DD-RSH-CAM run on ordered Mg₀.₂₅Zn₀.₇₅Se (space group P4̄3m), N in an interstitial position, ordered phase of the alloy (remark: a lower state may be missing; a charge may not be stable; a further charge may be stable; the guest may have taken a host atom's site; this method missed its lab check) finished: q_max (stable charge states) = 3 e
r2SCAN ΔSCF run on amorphous In-Ga-Zn oxide (In:Ga:Zn = 1:1:4), In atom (neighbours O at 2.06, 2.15, 2.23, 2.23 and 2.39 Å; H at 1.83 Å; nearest metal Zn at 3.03 Å; 1.83 Å from the defect) at interstitial H (charge -1; as H on metal; nearest metals In at 1.8 Å, In at 2.1 Å, Zn at 2.2 Å, Zn at 2.4 Å and Zn at 3.2 Å) (remark: not checked against measurements; a learned potential made the glass; usually not the lowest form at this charge; without the cell's charged background, about 0.2 eV higher per unit of positive charge) finished: In 3d core-level binding energy shift relative to the In average in the defect-free film = -0.26 eV
HSE06 (relaxed in HSE06) run on an O vacancy in amorphous Ga-Zn oxide (Ga:Zn = 5:1), Fermi level at the conduction band minimum, against ½O2 (remark: a learned potential made the glass; not checked against measurements) finished: std. dev. over samples of E_f at the most stable site, charge +2 = 0.20 eV
PBEsol on HSE06 geometries run on sinoite (N₂OSi₂), Al-Al pair (Al_Si–Al_Si), charge +1, spin 3/2, about C1 symmetry, nucleus: N with 2 Si at 1.77 to 1.78 Å and 1 Al at 1.89 Å, 2.91 Å from the atom with the most spin (remark: not a gapped ground state in this method) finished: isotropic part of the nitrogen-14 hyperfine tensor = 3.44 MHz, ¹⁴N dipolar HFCC A_dip (A∥ = A_iso + 2A_dip) = 7.23 MHz, C_Q(¹⁴N) = 2.10 MHz, spin-up minus spin-down electron count in the atom's Voronoi cell = 0.467 electrons